(110)-oriented MgF2 surface, ligand transfer F* + AlCl(CH3)2 → Cl* + AlF(CH3)2, which hands Cl to a top Mg atom (originally bonded to 5 F), in-plane supercell area: 1.58 nm2 by rev-vdW-DF2//r2SCAN+rVV10 (remark: not checked against measurements; the ligand ends on another atom) → reaction energy (from the separated reactants to the separated products) 0.17 eV
the reaction N2H4* → NH2NH* + H* on Ru(10-15) precovered with 8.9 NH per nm², 1.35 nm² cell by r2SCAN+rVV10//rev-vdW-DF2 (remark: not checked against measurements) → reaction energy (each species adsorbed separately) -0.15 eV
reaction Hf(HN(CH3)2)(N(CH3)2)(NH2)(Cp)* → Hf(N(CH3)2)(NH2)(Cp)* + HN(CH3)2* on Hf/N-terminated HfN(100) by optB88-vdW//rev-vdW-DF2 (remark: this method puts whole depositions too far uphill) → reaction energy (each species adsorbed separately) -0.80 eV
cyclo[CH(O)CHCHCHCHCH](ads) → CHCHCHCHCHCHO(ads) on Rh(100) by optB88-vdW//rev-vdW-DF2 (remark: not checked against measurements) → reaction energy (each species adsorbed separately) -0.32 eV
Al(N(CH3)2)* decomposition to Al* and N(CH3)2* on aluminum-terminated Ni2Al3(10-11) by RPBE//rev-vdW-DF2 (remark: this method puts whole depositions too far uphill) → reaction energy (each species adsorbed separately) -0.66 eV
reaction Al(CH3)3* → Al(CH3)2* + CH3* on Al-terminated θ-CuAl2(001) precovered with 3.8 (Cp) per nm², periodic surface cell of 1.83 square nanometres by r2SCAN+rVV10//rev-vdW-DF2 (remark: this method puts whole depositions too far uphill; the surface itself rearranges; an adsorbed state may be short-lived; the search may have missed a lower arrangement of the layer) → reaction energy (each species adsorbed separately) 1.15 eV
Si0.5Ge0.5(100)-(2×1), with one Cl on each dimer atom, etch step (*GeCl)(*Si)2SiCl + H(g) → Si-H-Si, with the radical bridging the two atoms whose bond has parted (H• breaking the Si-Si back bond), initial Si coordination: Cl at 2.05, Si at 2.35, Si at 2.36, Ge at 2.47 Å, lateral cell area 1.22 nm² by HSE06-D3(BJ)//r2SCAN+rVV10 (remark: not checked against measurements; one random arrangement of the alloy; the product isn't quite the equation's) → reaction energy (from the separated reactants to the product, at the best site found) -0.88 eV
otherwise clean Si(001)(2×1), reaction SnCl3* → SnCl2* + Cl* (decomposition of an adsorbed fragment; the group's Cl moves to a surface Si atom that is three or more bonds from its site, and its Sn atom bonds to a surface Si atom that is three or more bonds from its site) at neighbouring atoms of two dimers in one row (Si-SnCl3 and Si-Cl), computational cell spanning 2.36 nm^2 by HSE06-D3(BJ)//r2SCAN+rVV10 (remark: not checked against measurements; a state with two lone dangling bonds may have a lower, spin-polarized form; the surface rearranged as it relaxed) → reaction energy 0.00 eV
the reaction Mo(NH)(PF3)2* → Mo(NH)(PF3)* + PF3* on Mo/N-terminated β-Mo2N(001) by optB88-vdW//rev-vdW-DF2 (remark: this method puts whole depositions too far uphill) → reaction energy (each species adsorbed separately) 0.04 eV
GaN(0001) at θ(F) = 0.75 ML with respect to top-layer Ga, ligand transfer F* + Hacac → acac* + HF, which hands acac to a top Ga atom (originally bonded to 3 N and 3 F), in-plane supercell area: 1.40 nm2 by HSE06-D3(BJ)//r2SCAN+rVV10 (remark: not checked against measurements; other bonds change too; the polar slab has an unscreened field) → reaction energy (from the most strongly bound state found to the separated products) 1.54 eV
As2Se3 in the amorphous state, reaction As-As + HF → As-F + H-As of one molecule with one As-As bond, lowest located in a site search for this bond type by r2SCAN on r2SCAN+rVV10 geometries (remark: the same calculation in r2SCAN+rVV10 missed its lab check on reaction energies; a learned potential made the glass) → reaction energy (from the free gas and the empty glass, negative if favourable) 0.08 eV
step CH3CH2OH* + Cl* → CH3CH2O* + HCl* on Ir(111) with a preadsorbed Cl coverage of 7.8 nm⁻², periodic surface cell of 1.03 square nanometres by r2SCAN+rVV10//rev-vdW-DF2 (remark: not checked against measurements; the layer rearranges into a higher form than its reference, and a lower one may exist; the search may have missed a lower arrangement of the layer) → reaction energy (each species adsorbed separately) 1.16 eV